Simulation summary

At the hybrid DFT (HSE06) level, Na₂PdNiO₄ (space group P2/m, No. 10) (uud state) shows a magnetization M of 0.08 Bohr magnetons per atom.